First-principles data

tetragonal copper dialuminide (CuAl₂) (No. 140), argon trapped by the aluminum vacancy by PBEsol on rescaled r²SCAN geometries (remark: not checked against measurements; the small cell strains the interstitial, raising its energy) → base-10 logarithm of the number of vacancies per host atom needed to bind half of the argon atoms at 100 °C -37.6, base-10 logarithm of the number of vacancies per host atom needed to bind half of the argon atoms at 400 °C -21.0, base-10 logarithm of the number of vacancies per host atom needed to bind half of the argon atoms at 800 °C -13.3
cubic molybdenum (Mo) (No. 229), vacancy-trapped argon by r²SCAN+rVV10 on rescaled r²SCAN geometries (remark: not checked against measurements) → base-10 logarithm of the number of vacancies per host atom needed to bind half of the argon atoms at 100 °C -104.2, base-10 logarithm of the number of vacancies per host atom needed to bind half of the argon atoms at 400 °C -57.9, base-10 logarithm of the number of vacancies per host atom needed to bind half of the argon atoms at 800 °C -36.5